First-principles data

At the GFN1-xTB (tight binding) level, TaNb10 (C2/m) shows a volume of 18.8 Å³ per atom.
At the hybrid DFT (HSE06) level, ilmenite CdSnO3 (-2.4% uniaxial deformation along [1-100]) shows a calculated smallest direct gap of 2.889 eV, an energy relative to the unstrained cell of 4.319 meV/atom and a uniaxial stress, positive in tension of -4.395 GPa. Experimentally, unstrained CdSnO3 (ilmenite, R-3) has a band gap of 3.07 eV.